Task: estimate the rev-vdW-DF2 result for an ordered monolayer of the amine C12H27N (R-NH2 → RNH2*, R = dodecyl) on bare W(110) (4.72 molecules per nm², 1 per cell).
Answer: count of tail torsion angles in the gauche state 0 per cell, average number of bonds between adsorbate and surface, Nb 1 per molecule and N–W adsorption bond length (N of the molecule, W of the surface) 2.32 angstrom